First-principles data

C [Fd-3m, #227], Be_C–Vac_C complex, charge +1, spin 1/2, about Cs symmetry, nucleus: C with 4 C at 1.54 to 1.56 Å, 2.43 Å from the atom with the most spin, mean of 2 alike by HSE (remark: may not be the lowest state of this charge) -> ¹³C hyperfine A-tensor eigenvalue closest to zero 11.6 MHz, ¹³C hyperfine tensor eigenvalue with the second-largest absolute value 11.6 MHz, ¹³C hyperfine tensor eigenvalue with the largest absolute value 20.1 MHz, core polarisation term of the ¹³C isotropic HFCC -2.63 MHz
4H-SiC, B_C–P_Si complex, 4H polytype, charge +1, spin 1/2, on the quasi-cubic site of C and the quasi-cubic site of Si, about C1 symmetry, nucleus: C with 4 Si at 1.89 to 1.91 Å, 3.07 Å from the atom with the most spin, mean of 2 alike by HSE -> ¹³C hyperfine A-tensor eigenvalue closest to zero 3.64 MHz, ¹³C hyperfine tensor eigenvalue with the second-largest absolute value 3.78 MHz, ¹³C hyperfine tensor eigenvalue with the largest absolute value 38.2 MHz, core polarisation term of the ¹³C isotropic HFCC -13.1 MHz